Calculated properties

PBEsol+D3 gives the (100) surface of Ga4AlPAs4 (Imm2) (8.0 Å film) (remark: doubtful: the k-points may have missed a band edge, or a crossing of bands) a calculated band gap of 1.10 eV.